Task: estimate the strained cells' stresses (r2SCAN+rVV10) result for Sb$_2$S$_3$ (antimony(III) sulfide) (space group Pnma).
Answer: longitudinal modulus, as AMSET was given it 51 GPa